Computed values

Within PBE0-D3(BJ)//ωB97X-D3(BJ), the abstraction reaction CoCl2 + CH3 → CoCl + CH3Cl in the gas phase (remark: the same calculation in ωB97M-V missed its lab check on transition metals' reaction enthalpies) is found to have a reaction enthalpy at 298 K of 50.0 kJ/mol.